DFT results

B3LYP-D4/C-PCM with 12 explicit outer waters predicts that aqueous [La(H2O)9]³⁺ (tricapped trigonal prismatic, singlet) has an average La–OH₂ bond length of 2.680 Å, an average number of hydrogen bonds donated to outer-sphere water molecules of 17 and an average number of H-bonds accepted from outer-shell waters of 5.5.